compound	space group	case	method	remark	result
Cs2Cu3HfF12	R-3m	-	r²SCAN+D3(BJ)	not the ground state	max. atomic spin moment m$_s$ 0.799 μB
RaMnSbF	P4/nmm	(100)-oriented surface, 6.7 Å film	HSE03	not the ground state	max. atomic spin moment m$_s$ 4.191 μB
La2MoO6	P21/c	neutral Mo-on-La antisite, 36-atom cell	r²SCAN	doubtful: two programs disagree under PBEsol	max. atomic spin moment m$_s$ 1.689 μB
ordered In$_{0.75}$Ga$_{0.25}$P	I2$_1$2$_1$2$_1$	neutral P-on-In antisite defect (site 2 of 3), 32-atom cell	PBEsol+D3(BJ)	-	max. atomic spin moment m$_s$ 0.000 μB
HoCd$_2$	P6/mmm	-	PBEsol	-	max. atomic spin moment m$_s$ 3.589 μB
elpasolite Cs$_2$NaUCl$_6$	-	-	mBEEF	-	max. atomic spin moment m$_s$ 2.931 μB
CuS$_2$C$_2$O$_6$F$_6$	P$\bar{1}$	-	LDA	-	max. atomic spin moment m$_s$ 0.000 μB
calcium metavanadate	C2/m	C at the O position (site 3 of 3), 1 in 18	SCAN	doubtful: differences from other cells or methods may come from unequal k-meshes, smearings or other settings	max. atomic spin moment m$_s$ 0.723 μB
U2O4BrCl	-	sheet	HSE06	-	max. atomic spin moment m$_s$ 1.055 μB
K$_2$NiO$_2$	I4/mmm	(110)-oriented surface, 5.5 Å film	r²SCAN+rVV10	-	max. atomic spin moment m$_s$ 1.331 μB
URhIn	P$\bar{6}$2m	(10$\bar{1}$0)-oriented surface, 6.2 Å film	PBEsol+SOC	doubtful: differences from other cells or methods may come from unequal k-meshes, smearings or other settings	max. atomic spin moment m$_s$ 2.015 μB; magnitude of the largest atomic orbital magnetic moment 3.200 μB
Bi$_2$SO$_6$	C2/c	H at the O position (site 1 of 3), 2.78% H	r²SCAN	doubtful	max. atomic spin moment m$_s$ 0.187 μB
Sc$_2$MnTeO$_8$	Cmmm	vanadium at the Te position, 1 in 4	r²SCAN	-	max. atomic spin moment m$_s$ 2.599 μB
VMoTaO$_6$	P$\bar{4}$2$_1$m	(100)-oriented surface, 4.8 Å film	r²SCAN	doubtful: differences from other cells or methods may come from unequal k-meshes, smearings or other settings	max. atomic spin moment m$_s$ 1.343 μB
Gd$_2$ZnO$_4$	C2/m	-	SOGGA11	-	max. atomic spin moment m$_s$ 6.780 μB
Ba2 Ir1 O6 Zn1	Fm-3m	-	BEEF-vdW	not the ground state	max. atomic spin moment m$_s$ 1.494 μB